With r2SCAN+rVV10, we obtain for Sb4AsTe7 (No. 164) a mean Bader charge (Sb) of 0.55 e, a mean Bader charge (As) of 0.09 e and a mean Bader charge (Te) of -0.33 e.